Computed values

formula & case & method & remark & core-level Zn 2p binding-energy shift (relative to its element's mean in the defect-free film) [eV] \\
\hline
amorphous gallium zinc oxide with an atomic Ga:Zn ratio of 2:1 & Zn atom (neighbours O at 1.91, 1.94, 1.98 and 2.15 Å; nearest metal Zn at 2.89 Å; 2.56 Å from the defect) at interstitial H (charge +1; as a hydroxyl; nearest metals Ga at 2.3 Å, Zn at 2.6 Å, Zn at 2.6 Å, Ga at 3.1 Å and Zn at 3.1 Å) & LAK ΔSCF on r2SCAN geometries & not checked against measurements; a learned potential made the glass; without the cell's charged background, about 0.2 eV higher per unit of positive charge & 0.19 \\